Computed values

- α-cristobalite SiO2(101) with a single-silanol surface concentration of 4.9 × 10¹⁴ cm⁻², reaction O-H* + TiI4 → O-TiI3* + HI (first ligand exchange), 1.63 nm² supercell: transition-state theory on HSE06-D3(BJ)//r2SCAN+rVV10 with a ωB97M-V cluster correction (remark: r2SCAN+rVV10 missed its lab check on barriers) log10 of the rate constant of crossing the barrier in s⁻¹ (from the adsorbed state, 300 °C) 6.4, log10 of the rate constant of crossing the barrier in s⁻¹ (from the adsorbed state, 400 °C) 7.2
- otherwise clean Si0.5Ge0.5(001)-2×1, strained to the lattice of Si (−2.0%), reaction Cl* + H* → HCl(g) (recombinative desorption) at neighbouring atoms of two dimers in one row (Ge-Cl and Ge-H), 2.36 nm² cell: transition-state theory on r2SCAN+rVV10 (remark: this method missed its lab check on barriers; one random arrangement of the alloy; the products lie above the transition state; the saddle may be that of another motion) log10 of the rate constant of crossing the barrier in s⁻¹ (400 °C) 3.8, log10 of the rate constant of crossing the barrier in s⁻¹ (600 °C) 6.3, log10 of the rate constant of crossing the barrier in s⁻¹ (800 °C) 7.8, log10 of the rate constant of crossing the barrier in s⁻¹ (1000 °C) 8.8
- clean Si(001)-2×1 at an in-plane strain of +1.5%, reaction Ga (second layer) + Si (top layer) → Ga (top layer) + Si (second layer) (direct exchange between the top two layers; the two bonded atoms swap places directly, with no adatom or vacancy to help), 2.44 nm² surface cell: transition-state theory on RPBE//r2SCAN+rVV10 (remark: not checked against measurements; a bare dimer is flat rather than buckled in some state; on this stretched face a flat dimer may be lower) log10 of the rate constant of crossing the barrier in s⁻¹ (400 °C) 5.0, log10 of the rate constant of crossing the barrier in s⁻¹ (600 °C) 7.0, log10 of the rate constant of crossing the barrier in s⁻¹ (800 °C) 8.2, log10 of the rate constant of crossing the barrier in s⁻¹ (1000 °C) 9.0
- otherwise clean Si(001)-2×1, reaction PCl2* → PCl* + Cl* (decomposition of an adsorbed fragment; the group's Cl moves to a surface Si atom that is two bonds from its site, and its P atom bonds to a surface Si atom that is two bonds from its site) at the two atoms of one dimer (Si-PCl2 and Si-Cl), 2.36 nm² cell: transition-state theory on r2SCAN+rVV10 (remark: this method missed its lab check on barriers; a bare dimer is flat rather than buckled in some state) log10 of the rate constant of crossing the barrier in s⁻¹ (400 °C) 10.9, log10 of the rate constant of crossing the barrier in s⁻¹ (600 °C) 11.3, log10 of the rate constant of crossing the barrier in s⁻¹ (800 °C) 11.5, log10 of the rate constant of crossing the barrier in s⁻¹ (1000 °C) 11.7
- Ir(111), with a quarter layer of O in fcc hollows (2×2), reaction Ru(EtCp)2 → C14H17Ru* + H* (dissociative adsorption), 1.02 nm² surface cell: transition-state theory on r2SCAN+rVV10 (remark: this method missed its lab check on barriers; a higher saddle may lie on the way) log10 of the rate constant of crossing the barrier in s⁻¹ (from the adsorbed state, 100 °C) 0.3, log10 of the rate constant of crossing the barrier in s⁻¹ (from the adsorbed state, 200 °C) 2.8, log10 of the rate constant of crossing the barrier in s⁻¹ (from the adsorbed state, 300 °C) 4.5, log10 of the rate constant of crossing the barrier in s⁻¹ (from the adsorbed state, 400 °C) 5.7
- bare monoclinic HfO2(-111), reaction AlMe3 → AlMe2* + Me* (dissociative adsorption), 1.31 nm² supercell: transition-state theory on rev-vdW-DF2//r2SCAN+rVV10 (remark: r2SCAN+rVV10 missed its lab check on barriers) log10 of the rate constant of crossing the barrier in s⁻¹ (from the adsorbed state, 100 °C) 5.8, log10 of the rate constant of crossing the barrier in s⁻¹ (from the adsorbed state, 200 °C) 7.3, log10 of the rate constant of crossing the barrier in s⁻¹ (from the adsorbed state, 300 °C) 8.3, log10 of the rate constant of crossing the barrier in s⁻¹ (from the adsorbed state, 400 °C) 9.0
- Mo(110) surface, no adsorbates or surface termination groups, reaction OH* → O* + H* (ligand's decomposition on a metal; following H2O → OH* + H), 1.12 nm² surface cell: transition-state theory on RPBE//r2SCAN+rVV10 log10 of the rate constant of crossing the barrier in s⁻¹ (100 °C) 6.4, log10 of the rate constant of crossing the barrier in s⁻¹ (200 °C) 7.8, log10 of the rate constant of crossing the barrier in s⁻¹ (300 °C) 8.7, log10 of the rate constant of crossing the barrier in s⁻¹ (400 °C) 9.4
- bare (010) face of alpha-phase MoO3, ligand transfer O* + Htfac → O-H* + tfac* (tfac = trifluoroacetylacetonate), which hands tfac to a top Mo atom (originally bonded to 6 O), 1.29 nm² surface cell: transition-state theory on r2SCAN+rVV10 (remark: not checked against measurements; a lower path may exist; the slab may be too thin) log10 of the rate constant of crossing the barrier in s⁻¹ (from the adsorbed state, 150 °C) -3.7, log10 of the rate constant of crossing the barrier in s⁻¹ (from the adsorbed state, 250 °C) -0.7, log10 of the rate constant of crossing the barrier in s⁻¹ (from the adsorbed state, 350 °C) 1.4
- H-covered GaN(0001), reaction H* + H* → H2(g) (recombinative desorption) at two neighbouring top atoms (Al-H and Ga-H), H on three top atoms in four, 1.05 nm² cell: transition-state theory on r2SCAN+rVV10 (remark: this method missed its lab check on barriers; the products lie above the transition state) log10 of the rate constant of crossing the barrier in s⁻¹ (700 °C) 3.2, log10 of the rate constant of crossing the barrier in s⁻¹ (900 °C) 5.0, log10 of the rate constant of crossing the barrier in s⁻¹ (1100 °C) 6.3
- clean Si(001)-2×1 at an in-plane strain of −1.5%, reaction In (second layer) + Si (top layer) → In (top layer) + Si (second layer) (direct exchange between the top two layers; the two bonded atoms swap places directly, with no adatom or vacancy to help), 2.29 nm² surface cell: transition-state theory on RPBE//r2SCAN+rVV10 (remark: not checked against measurements; the surface rearranged as it relaxed) log10 of the rate constant of crossing the barrier in s⁻¹ (400 °C) 9.4, log10 of the rate constant of crossing the barrier in s⁻¹ (600 °C) 10.3, log10 of the rate constant of crossing the barrier in s⁻¹ (800 °C) 10.9, log10 of the rate constant of crossing the barrier in s⁻¹ (1000 °C) 11.3
- hydroxylated monoclinic ZrO2(001), with 7.5 bridging OH per nm², reaction O-H* + O-Hf(NEtMe)3* → (O)2Hf(NEtMe)2* + HNEtMe (later ligand exchange; following O-H* + Hf(NEtMe)4 → O-Hf(NEtMe)3* + HNEtMe; the grafted Hf is bonded to two O and one OH of the surface), 1.07 nm² cell: transition-state theory on HSE06-D3(BJ)//r2SCAN+rVV10 (remark: r2SCAN+rVV10 missed its lab check on barriers) log10 of the rate constant of crossing the barrier in s⁻¹ (100 °C) 8.7, log10 of the rate constant of crossing the barrier in s⁻¹ (200 °C) 9.6, log10 of the rate constant of crossing the barrier in s⁻¹ (300 °C) 10.1, log10 of the rate constant of crossing the barrier in s⁻¹ (400 °C) 10.5
- clean AlAs(110), reaction In (adatom) + Al (top layer) → In (top layer) + Al (adatom) (an adatom's exchange into the top layer), 1.36 nm² cell: transition-state theory on rev-vdW-DF2//r2SCAN+rVV10 (remark: not checked against measurements) log10 of the rate constant of crossing the barrier in s⁻¹ (400 °C) 1.4, log10 of the rate constant of crossing the barrier in s⁻¹ (550 °C) 3.5, log10 of the rate constant of crossing the barrier in s⁻¹ (700 °C) 4.9
- Co(0001) surface, no adsorbates or surface termination groups, reaction MoO2Cl* → MoO2* + Cl* (further dissociation; following MoO2Cl2 → MoO2Cl* + Cl*; the grafted Mo is bonded to four Co of the surface), 0.84 nm² surface cell: transition-state theory on RPBE//r2SCAN+rVV10 (remark: not checked against measurements) log10 of the rate constant of crossing the barrier in s⁻¹ (100 °C) 1.6, log10 of the rate constant of crossing the barrier in s⁻¹ (200 °C) 4.0, log10 of the rate constant of crossing the barrier in s⁻¹ (300 °C) 5.5, log10 of the rate constant of crossing the barrier in s⁻¹ (400 °C) 6.5
- H-covered Si(001)-2×1, reaction C (second layer) + Si (top layer) → C (top layer) + Si (second layer) (direct exchange between the top two layers; the two bonded atoms swap places directly, with no adatom or vacancy to help), 2.36 nm² cell: transition-state theory on rev-vdW-DF2//r2SCAN+rVV10 (remark: not checked against measurements; a spin crossing wasn't calculated; a structure isn't fully relaxed; its electronic state is in doubt) log10 of the rate constant of crossing the barrier in s⁻¹ (400 °C) -7.4, log10 of the rate constant of crossing the barrier in s⁻¹ (600 °C) -2.6, log10 of the rate constant of crossing the barrier in s⁻¹ (800 °C) 0.5, log10 of the rate constant of crossing the barrier in s⁻¹ (1000 °C) 2.6
- amorphous InGaZnO4 surface with 6.9 OH groups per square nanometer, reaction O-H* + SnMe4 → O-SnMe3* + CH4 (first ligand exchange), 1.16 nm² supercell: transition-state theory on HSE06-D3(BJ)//r2SCAN+rVV10 (remark: r2SCAN+rVV10 missed its lab check on barriers; one patch of a glass that a learned potential made) log10 of the rate constant of crossing the barrier in s⁻¹ (from the adsorbed state, 100 °C) -2.8, log10 of the rate constant of crossing the barrier in s⁻¹ (from the adsorbed state, 200 °C) 0.4, log10 of the rate constant of crossing the barrier in s⁻¹ (from the adsorbed state, 300 °C) 2.5, log10 of the rate constant of crossing the barrier in s⁻¹ (from the adsorbed state, 400 °C) 4.0
- Re(0001) whose terrace holds 3.8 Cl atoms per nm², etch step *ReCl4 + *Cl → ReCl5(g) (the Re is an adatom, and takes Cl from the terrace), 1.05 nm² surface cell: transition-state theory on rev-vdW-DF2//r2SCAN+rVV10 (remark: not checked against measurements; a higher saddle may lie on the way; the products lie above the transition state) log10 of the rate constant of crossing the barrier in s⁻¹ (25 °C) 2.4, log10 of the rate constant of crossing the barrier in s⁻¹ (250 °C) 6.8, log10 of the rate constant of crossing the barrier in s⁻¹ (600 °C) 9.1
- Ru(0001), with a quarter layer of O in hcp hollows (2×2), reaction H2S → SH* + H* (dissociative adsorption), 1.01 nm² cell: transition-state theory on rev-vdW-DF2//r2SCAN+rVV10 (remark: r2SCAN+rVV10 missed its lab check on barriers) log10 of the rate constant of crossing the barrier in s⁻¹ (from the adsorbed state, 100 °C) 8.3, log10 of the rate constant of crossing the barrier in s⁻¹ (from the adsorbed state, 200 °C) 9.3, log10 of the rate constant of crossing the barrier in s⁻¹ (from the adsorbed state, 300 °C) 9.9, log10 of the rate constant of crossing the barrier in s⁻¹ (from the adsorbed state, 400 °C) 10.4
- H-Ge(111) surface with each top Ge atom singly terminated, etch step (*Ge)3GeF + HF(g) + HF(g) → (*Ge)2GeF2 + *GeH + HF(g) (HF breaking the Ge-Ge back bond, with a second HF as the proton's relay), 1.25 nm² surface cell: transition-state theory on HSE06-D3(BJ)//r2SCAN+rVV10 (remark: r2SCAN+rVV10 missed its lab check on barriers) log10 of the rate constant of crossing the barrier in s⁻¹ (from the adsorbed state, 25 °C) -26.9, log10 of the rate constant of crossing the barrier in s⁻¹ (from the adsorbed state, 250 °C) -10.1, log10 of the rate constant of crossing the barrier in s⁻¹ (from the adsorbed state, 600 °C) -1.2
- β-Si3N4(0001) slab capped with 6.0 OH/nm² and 6.0 NH/nm², etch step (*N)2(*NH)SiF + HF(g) + HF(g) → (*N)(*NH)SiF2 + *NH + HF(g) (HF breaking the Si-N back bond (to *N), with a second HF as the proton's relay), 1.50 nm² surface cell: transition-state theory on HSE06-D3(BJ)//r2SCAN+rVV10 with a CCSD(T) cluster correction (remark: r2SCAN+rVV10 missed its lab check on barriers; the surface is metastable, as it has a lower form) log10 of the rate constant of crossing the barrier in s⁻¹ (from the adsorbed state, 25 °C) -9.0, log10 of the rate constant of crossing the barrier in s⁻¹ (from the adsorbed state, 250 °C) 0.0, log10 of the rate constant of crossing the barrier in s⁻¹ (from the adsorbed state, 600 °C) 4.7
- hydroxylated α-Al2O3(0001) with 15.3 bridging OH/nm², reaction O-H* + ZrCp(NMe2)3 → O-Zr(C5H5)(NMe2)2* + HNMe2 (first ligand exchange), 1.37 nm² surface cell: transition-state theory on rev-vdW-DF2//r2SCAN+rVV10 (remark: r2SCAN+rVV10 missed its lab check on barriers) log10 of the rate constant of crossing the barrier in s⁻¹ (from the adsorbed state, 100 °C) -0.4, log10 of the rate constant of crossing the barrier in s⁻¹ (from the adsorbed state, 200 °C) 2.4, log10 of the rate constant of crossing the barrier in s⁻¹ (from the adsorbed state, 300 °C) 4.3, log10 of the rate constant of crossing the barrier in s⁻¹ (from the adsorbed state, 400 °C) 5.6